| Formula | Space group | Theory | G-modulus [GPa] | E-modulus [GPa] |
|---|---|---|---|---|
| orthorhombic CrAlMgS4 | Pnma | r2SCAN+rVV10 | 39 | 100 |